DFT results

When a Hf1 N2 Ti1(010) slab (#59) (8.7 Å thin film) is calculated with DFT-r2SCAN, the work function is 2.2 eV.
When a thin film exposing the (100) face of Sn (thickness of about 9 Å, with substitution of the outermost Sn by Si) is calculated with DFT-PBEsol, the work function is 4.7 eV.
We ran DFT-r2SCAN on a ThCr2Si2-type YIr<sub>2</sub>Si<sub>2</sub>(100) slab (12.0 Å thin film) and found that its work function is 4.5 eV.
When a Mo1 N2 Zr1(11-20) slab (#187) (8.9 Å thin film) is calculated with DFT (LDA), the work function is 4.1 eV.
When a thin film exposing the (010) face of Mo1 Nb1 W1 (~9 Å thick, indexed on the ordered crystal's axes) is calculated with revPBE, the work function is 4.1 eV.
We ran DFT-PBEsol on the (111) surface of VIr3 (Pm-3m) (8.8 Å film) and found that its work function is 5.5 eV.
When a freestanding sheet of B2 C1 Te1 (#160) (layer number N = 1) is calculated with rev-vdW-DF2 (remark: doubtful), the work function is 3.2 eV.
When the (001) surface of Co3Ni2Si10 (C2/m) (8.0 Å film) is calculated with DFT-PBEsol, the work function is 5.1 eV.
We ran DFT-PBEsol on a sheet of TaSnS4 and found that its work function is 5.5 eV.
We ran rVV10 on an As1 Ni2 P1(11-20) slab (#187) (8.7 Å thin film) and found that its work function is 5.1 eV.
When an Ir1 Ru1(11-20) slab (#166) (4.0 Å thin film) is calculated with DFT-PBEsol, the work function is 4.8 eV.
When a C1 O1 Ti2(11-20) slab (#166) (4.5 Å thin film) is calculated with DFT (LDA), the work function is 3.6 eV.
We ran DFT-PBEsol on a face-centered cubic Ti(001) slab (8.1 Å thin film) and found that its work function is 4.1 eV. Experimentally, Ti (P63/mmc) has a work function of 4.33 eV (approximate).
When the (0001) surface of Mn3Pt (P63/mmc) (7.9 Å film) is calculated with DFT (LDA) (remark: doubtful), the work function is 5.6 eV.
When a L11 NiCu(10-10) slab (3.5 Å thin film) is calculated with DFT-PBEsol, the work function is 4.9 eV.
When the (001) surface of rock-salt YS (Fm-3m) (8.3 Å film) is calculated with r2SCAN+rVV10, the work function is 2.3 eV.
When a Nb1 O4 V1(100) slab (#119) (5.8 Å thin film) is calculated with RPBE, the work function is 3.8 eV.
We ran DFT-PBE on Bi<sub>Te</sub> in a sheet of Ga1 Te1 (1 out of 18) and found that its work function is 5.1 eV.
When a thin film exposing the (010) face of Fe1 Sb2 (thickness of about 13 Å, with substitution of the outermost Sb by Sn) is calculated with DFT (LDA) (remark: doubtful), the work function is 4.1 eV.
We ran DFT-PBEsol on an AuCu3-type YIn<sub>3</sub>(111) slab (#221) (5.3 Å thin film) and found that its work function is 3.6 eV.
We ran DFT-PBEsol on a Ni1 Pt1 Si2(110) slab (#99) (6.9 Å thin film) (remark: doubtful) and found that its work function is 5.0 eV.
We ran optB88-vdW on a Nb3 Te4(0001) slab (#176) (3.6 Å thin film) and found that its work function is 4.5 eV.
We ran PBE+D3(BJ) on a freestanding sheet of Mo1 Re1 S4 (#59) (layer number N = 1) and found that its work function is 4.5 eV.
When a Ni1 Si1(001) slab (#59) (18.7 Å thin film) is calculated with DFT-r2SCAN, the work function is 4.6 eV. Measurements on Ni1 Si1 (Pnma) find a work function of 4.82 eV.